Computed values

According to r2SCAN+U, TiKF₄ [Pnma, No. 62] has a volume of 15.5 Å³ per atom.

According to r2SCAN+rVV10, CsCuMnSe3 [P21/m] has a volume of 25.2 Å³ per atom.

According to r2SCAN+U, Mn₂Fe₃SbP₆O₂₄ [R3, No. 146] has a volume of 12.5 Å³ per atom.

At the r2SCAN meta-GGA level, Ag₂CuLa₃ [P4/mmm, No. 123] shows a volume of 26.6 Å³ per atom.

According to r2SCAN meta-GGA, MnPtCuZn [F-43m] has a volume of 13.8 Å³ per atom.

At the r2SCAN meta-GGA level, CaK₃F₆ [P2₁/c, No. 14] shows a volume of 18.5 Å³ per atom.

According to r2SCAN meta-GGA, Pt₂PdY [P4/mmm, No. 123] has a volume of 17.2 Å³ per atom.

At the r2SCAN+U level, perovskite CoGdO₃ shows a volume of 10.6 Å³ per atom.